First-principles data

homogeneous gas reaction in which PtF6 and SiCl4 swap ligands to yield PtClF5 and SiCl3F by PBE0-D3(BJ)//ωB97X-D3(BJ) (remark: not checked against measurements; strong spin-orbit coupling is left out) => enthalpy change from reactants to products at 298 K -126.7 kJ/mol
organosilicate glass (SiCOH) with CH2 as a quarter of its bridges (modelled as Si32C16O48H32), reaction Si-C + CH3OH → Si-OCH3 + H-C of one molecule with one Si-C bond, at one 1.86 Å bond picked as typical, with the attacked Si bonded to 2 O and 2 C, and the leaving C to 2 H and 2 Si at angles of 108°, 110° and 118° to the bond by PBE0-D3(BJ) on r²SCAN+rVV10 geometries (remark: the same calculation in r2SCAN+rVV10 missed its lab check on reaction energies; the glass is a bond-switching model) => reaction energy relative to the gas-phase molecule and the pristine glass (negative = exothermic) -0.35 eV
the reaction (Cp)* + O* → cyclo[CCHCHCHCH]* + OH* on Ir(100) by r²SCAN+rVV10//rev-vdW-DF2 (remark: not checked against measurements) => reaction energy with each species adsorbed separately 0.50 eV
monoclinic ZrO2 (space group P21/c), Ca on Zr's site next to Si on Zr's site, charge -2, C1 symmetry, local vibrational mode: the 3rd highest of 3 by RPBE at r²SCAN's lattice (remark: its lab check passed, but had no case like this; may lie within the host's longitudinal optical band) => wave number within the harmonic approximation 804 cm⁻¹
dissociation of RuH2(PF3)4* into RuH2(PF3)3* and PF3* on the Al-terminated RuAl(100) slab precovered by CH3CH(CH2)CH3 at 1.9 per nm², A = 1.61 nm² by rev-vdW-DF2 (remark: further bonds break past the saddle) => Ru-P separation at the saddle point for the dissociating bond 2.61 angstrom, absolute value of the transition-state imaginary frequency, frozen slab 142 cm⁻¹, net Bader charge on the adsorbate in the activated complex -1.00 e, ZPE correction to E_a,fwd -0.10 eV
gaseous SeO2F, name: fluorodioxoselenium by binary-encounter-Bethe (BEB) theory on G0W0 levels//ωB97X-D3(BJ) (remark: not checked against measurements) => peak position of the electron-impact ionization cross section 98 eV
a parallel bilayer of GaSe-type AlS on HfS2 with its upper layer shifted 5/6 of the cell's long diagonal from AbC CaaC stacking, sites lettered from the bottom, anions in capitals, strained to a common lattice, AbC AbbA is at 1/3 by r²SCAN+rVV10 (remark: not checked against measurements) => energy relative to AbC AbbA stacking 41.58 meV per unit cell, interlayer spacing d (between the facing atomic planes) 3.482 angstrom, Δφ (electrostatic potential in vacuum, above minus below) 84.1 mV
4H-SiC (space group P63mc), Be on Si's site next to N on C's site, in its lowest form at each charge by r2SCAN meta-GGA (remark: not checked against measurements) => relaxation volume in charge state -1 with the Fermi level at the valence band maximum -3.7 Å3, charge-state -1 relaxation volume, Fermi level pinned to the conduction band edge -4.1 Å3, change in formation energy per unit tensile biaxial strain in the (001) plane for charge state -1 with the Fermi level at the valence band maximum 148 meV/%, linear coefficient of E_f(ε) for uniaxial stress in the [100] direction, ε > 0 in tension, charge state -1, ε_F at the VBM 59 meV/%
H-terminated Si0.5Ge0.5(100)-(2×1) with one H per dimer atom, etch step (*Ge)2(*SiH)Ge• + CH3F(g) → (*Ge)2(*SiH)GeF + CH3(g) (the dangling bond taking F from CH3F), in-plane cell area of 1.22 nm² by transition-state theory on HSE06-D3(BJ)//r²SCAN+rVV10 (remark: this method missed its lab check on barriers; one random arrangement of the alloy; semilocal DFT tends to lower or remove radicals' barriers) => log₁₀ of the barrier-crossing rate (s⁻¹ per free site) from the gas phase at 25 °C and 1 Torr -13.5, log₁₀ of the barrier-crossing rate (s⁻¹ per free site) from the gas phase at 250 °C and 1 Torr -5.8, log₁₀ of the barrier-crossing rate (s⁻¹ per free site) from the gas phase at 600 °C and 1 Torr -1.5, base-10 logarithm of the first-order rate constant in s⁻¹ for reaction of the adsorbed reactant at 25 °C -7.1, base-10 logarithm of the first-order rate constant in s⁻¹ for reaction of the adsorbed reactant at 250 °C 1.6
Si-O bond breaking by H2F3⁻ in the water-solvated Si(CH3)2(OH)-OSi(OH)3 cluster model of a low-permittivity organosilicate, 3 extra explicit H2O, [etchant] = 1 M, associative pathway by r²SCAN-D4/SMD//B3LYP-D4 (remark: this method missed its lab check) => ΔG(separated reactants → reactant complex) at 25 °C -14.6 kJ/mol, G(TS1) − G(separated reactants) for Si–F bond formation with H transfer at 25 °C 62.6 kJ/mol, Gibbs free energy of the intermediate (adduct) relative to the separated reactants at 25 °C 57.7 kJ/mol, free energy of the second transition state (Si–O bond breaking) relative to the isolated reactants at 25 °C 61.9 kJ/mol, free energy of the product complex with respect to the isolated reactants at 25 °C -11.7 kJ/mol
monoclinic gallium oxide, iron–lithium complex (Fe_{Ga}–Li_{Ga}), charge -1, spin 2, on the Ga site with 4 O at a mean 1.84 Å and the Ga site with 6 O at a mean 2.00 Å, about C1 symmetry, nucleus: O with 3 Ga at 1.86 to 2.07 Å and 1 Fe at 2.12 Å, 2.12 Å from the atom with the most spin by HSE06 hybrid DFT => l = 1 component of the spin population in the atom's PAW sphere 0.038 electrons
Si-site vacancy close to the interface of a HfO2/SiO2 bilayer on Si(001), 1.7 Å into the silicon beneath its SiO2-covered top (001) surface (interface 1), position bonded to 4 Si by HISS (remark: one site in one model; includes a wider rearrangement of the stack; not converged with the cell's size; the same calculation in HSE06 missed its lab check) => effective correlation energy U (negative for negative-U behavior), charge state -1 0.70 eV
Os2Al3 (space group I4/mmm), free-standing [100] NW (diameter 1.06 nm), wire stoichiometry Al12Os8, 20 atoms in the 1D unit cell, temperature 300 K, axial current flow by r2SCAN meta-GGA (remark: not checked against measurements; magnetic here, unlike the bulk, perhaps spuriously; functionals differ widely on its moments) => ballistic conductance G_b with E_F shifted by -0.2 eV 7.89 G₀, ballistic conductance G_b with E_F shifted by -0.1 eV 7.73 G₀, ballistic conductance G_b with E_F shifted by +0.1 eV 8.15 G₀, ballistic conductance G_b with E_F shifted by +0.2 eV 8.36 G₀
Si0.5Ge0.5 (001) 2x1, clean, fully strained to Si, in-plane strain −2.0%, reaction Sn (adatom) + Si (top layer) → Sn (top layer) + Si (adatom) (an adatom's exchange into the top layer), surface supercell of 2.36 nm² by rev-vdW-DF2//r²SCAN+rVV10 (remark: not checked against measurements; one random arrangement of the alloy) => reaction energy ΔE 0.66 eV, E_rxn to the product, at the best site located 0.50 eV
Hf(NEtMe)4 adsorbed on α-cristobalite SiO2(101) with 4.9 F per nm², non-dissociative adsorption, θ = 0.61 nm⁻² by RPBE-D3//r²SCAN+rVV10 (remark: not checked against measurements) => adsorption energy E_ads (negative = exothermic) -0.49 eV
H3O⁺-mediated Si–Ge bond hydrolysis in Si(GeH3)2(OH)–GeH3 (SiGe cluster model) in aqueous solution, adduct-free direct pathway, 1 M etchant, 3 added explicit waters by ωB97M-V/C-PCM//B3LYP-D4 (remark: this method missed its lab check; probably too high, as the hydronium must stay beside the bond) => ΔG(separated reactants → reactant complex) at 25 °C 41.2 kJ/mol, G(TS1) − G(separated reactants) at 25 °C (forming Si–O and breaking Si–Ge with H transfer) 165.8 kJ/mol, Gibbs free energy of the intermediate (bond cleaved, new group on the central atom) relative to the separated reactants at 25 °C 143.3 kJ/mol, relative Gibbs energy of TS2 (3 H transfers, 25 °C, separated reactants = 0) 149.7 kJ/mol, free energy of the product complex with respect to the isolated reactants at 25 °C -24.9 kJ/mol
MgO (space group Fm-3m), Cu on Mg's site, charge 0, spin 1/2, about D4h symmetry, nucleus: Mg with 6 O at 2.09 to 2.17 Å, 4.2 Å from the atom with the most spin, mean of 2 alike by PBEsol on HSE06 geometries => ²⁵Mg nuclear quadrupole coupling constant 3.73 MHz, integrated spin magnetization in the atom's Voronoi volume 0.006 electrons
Hf0.5Zr0.5O2:S in the polar Pca21 orthorhombic phase, 1.56% anion-site substitution, stress-free, one Hf16Zr16O63S SQS, monodomain, 1 = long axis, 3 = polarization direction with fluorite as the nonpolar reference by DFT-LDA (remark: not checked against measurements) => elastic constant C11 407 GPa, elastic constant C22 391 GPa, elastic constant C33 370 GPa, elastic constant C23 135 GPa, elastic constant C13 128 GPa, elastic constant C12 172 GPa
CF(ads) on bare monoclinic-phase HfO2(-111), non-dissociative adsorption, θ = 0.76 nm⁻² by rev-vdW-DF2//r²SCAN+rVV10 (remark: not checked against measurements; at best metastable, as a reacted form is lower in r2SCAN+rVV10; a bond of the surface opens) => adsorption energy E_ads (negative = exothermic) -2.48 eV
H2* + Cl* → HCl* + H* on Rh(211) predosed to 5.6 Cl per nm², A = 1.07 nm² by rev-vdW-DF2 (remark: this method missed its lab check on clean surfaces' barriers) => activation barrier from reactants adsorbed at infinite separation 0.87 eV, reverse activation barrier from the separately adsorbed products 0.83 eV
a-SiO2/a-InGaZnO4 stack (model 2), Si atom (bonded to 3 O at 1.61 to 1.62 Å and 1 N at 1.71 Å; bonded to the added N; 3.3 Å into the amorphous SiO2 from the interface) at an O vacancy with added N (charge 0; spin moment 1 μB; 1.8 Å into the amorphous SiO2 from the interface) in a stack by HSE06 ΔSCF (remark: atoms' shifts narrowly missed their lab check; one small model of the interface; the mean of any spin-split line; the frozen core made Si's shifts 12% too large in test molecules) => Si 2p core-level shift (CLS) referenced to the same atom in the defect-free cell -0.09 eV
Cl interstitial defect near the interface between SiO2 and the underlying Si3N4, 2.5 Å from interface 2 in a-SiO2, bonded to 1 N for q = +1 and to 1 Si for q = -1, E_F at the VBM of a-Si3N4, relative to Cl2 molecules by HISS (remark: one site in one model; not checked against measurements) => formation energy, charge state 0 2.09 eV, formation energy, charge state -1 3.85 eV
ordered AlSb0.125As0.875 (space group F-43m), tin on the arsenic site (Sn_{As}), ordered alloy, 24g Wyckoff site, 4-fold Al coordination, average bond length 2.47 Å by HSE06 hybrid DFT (remark: not checked against measurements) => PL FWHM (300 K, electron capture, initial charge 0) 0.31 eV
PbZrO3 (space group Pbam), interstitial P by r²SCAN with HSE06 band edges (remark: a lower state may be missing; an unsure finite-size correction; the host's gap is unsure) => (+5/+3) transition level above the valence band 2.00 eV, (+5/+3) transition level below the conduction band 1.85 eV